α-iron(111) surface (thickness t = 7.2 Å) was studied in AM05, where its electronic density of states near the Fermi level (within about 0.2 eV) equals 1.241 states/eV per atom, its spin polarisation near the Fermi level equals 4.28 % and its largest local magnetic moment (spin contribution) equals 2.931 Bohr magnetons.
The (10-11) surface of rhombohedral Sb (space group R-3m) (10.8 Å film) was studied in PBEsol (remark: doubtful), where its electronic density of states near the Fermi level (within about 0.2 eV) equals 0.145 states/eV per atom.
Within PBE+D3(BJ), a sheet of ZrSnSe4 (space group C2/m) (2 layers) is found to have an electronic density of states near the Fermi level (within about 0.2 eV) of 0.228 states/eV per atom.
Within PBEsol, ordered W$_{0.5}$Mo$_{0.5}$(001) surface (space group No. 47) (thickness t = 6.7 Å) is found to have an electronic density of states near the Fermi level (within about 0.2 eV) of 0.871 states/eV per atom.
the tin silicide SnSi$_{2}$ (space group No. 74) was studied in vdW-DF (remark: doubtful), where its electronic density of states near the Fermi level (within about 0.2 eV) equals 0.072 states/eV per atom.
Within LDA, a (11$\bar{2}$0) slab of tantalum lead selenide TaPbSe$_{2}$ (space group No. 187) (thickness t = 5.1 Å) (remark: doubtful) is found to have an electronic density of states near the Fermi level (within about 0.2 eV) of 0.608 states/eV per atom.
the platinum telluride PtTe (space group No. 166) was studied in PBEsol, where its electronic density of states near the Fermi level (within about 0.2 eV) equals 0.467 states/eV per atom and its mean Fermi velocity ⟨v$_{F}$⟩ equals 8.024 10⁵ m/s.
ordered PtGe$_{0.5}$Si$_{0.5}$ (space group No. 26) was studied in r²SCAN+SOC, where its electronic density of states near the Fermi level (within about 0.2 eV) equals 0.240 states/eV per atom.
Within PBEsol, a (001) slab of GeSb (germanium antimonide) (space group No. 225) (thickness t = 5.7 Å) is found to have an electronic density of states near the Fermi level (within about 0.2 eV) of 0.372 states/eV per atom.
Within WC, ordered CdSe$_{0.5}$Te$_{0.5}$ (space group No. 129) is found to have an electronic density of states near the Fermi level (within about 0.2 eV) of 0.347 states/eV per atom.
Within PBEsol, ordered Ta$_{0.5}$Nb$_{0.5}$C (space group No. 123) is found to have an electronic density of states near the Fermi level (within about 0.2 eV) of 0.331 states/eV per atom and a mean Fermi velocity ⟨v$_{F}$⟩ of 8.674 10⁵ m/s.
Within PBE, CsCl-type AlIr(110) surface (thickness t = 8.5 Å) is found to have an electronic density of states near the Fermi level (within about 0.2 eV) of 0.408 states/eV per atom.
Within PBEsol, a (100) slab of Ti-W compound TiW$_{2}$ (space group No. 69) (thickness t = 4.7 Å) (remark: doubtful) is found to have an electronic density of states near the Fermi level (within about 0.2 eV) of 1.076 states/eV per atom.
A (110) slab of Ru-Co-Al compound RuCoAl$_{2}$ (space group No. 123) (thickness t = 8.2 Å) was studied in r²SCAN, where its electronic density of states near the Fermi level (within about 0.2 eV) equals 0.764 states/eV per atom.
Within PBEsol, a (100) slab of Co-Pd compound Co$_{3}$Pd$_{4}$ (space group No. 12) (thickness t = 5.2 Å) is found to have an electronic density of states near the Fermi level (within about 0.2 eV) of 1.206 states/eV per atom, a spin polarisation near the Fermi level of -79.14 % and a largest local magnetic moment (spin contribution) of 1.994 Bohr magnetons.
Within PBEsol, a (001) slab of Nb-Pt compound NbPt$_{2}$ (space group No. 71) (thickness t = 12.7 Å) is found to have an electronic density of states near the Fermi level (within about 0.2 eV) of 0.883 states/eV per atom.